According to DFT (PBEsol), Mo6MgCd in P-4m2 (2 + 2 superlattice) has a B_0 of 214 GPa.
At the r2SCAN meta-GGA level, Ba4GeP in P4/mmm shows a ΔE_f of -0.82 eV atom⁻¹.